| crystal | case | theory | remark | result |
|---|---|---|---|---|
| reaction ScCp3* → Sc(cyclo[CCHCHCHCH])Cp2* + H* on Sc/Si-terminated ScSi(010) (axes c < a < b) | - | RPBE//rev-vdW-DF2 | - | energy of the transition state relative to the gas-phase reactant 0.48 eV |
| hydrogen-terminated silicon (100)-(2×1) with one hydrogen atom at each end of every dimer | band of the twist of CH2 bonded to two C (mixed with the rock of CH3 bonded to C; one mode per cell) at the reacting site after the step Si-H* + Ru(EtCp)(dmpd) → Si-Ru(EtCp)* + Hdmpd (dmpd = 2,4-dimethylpentadienyl), A$_{cell}$ = 1.2 nm² | rev-vdW-DF2 | the product may have lower forms | harmonic wavenumber 1241 cm-1 |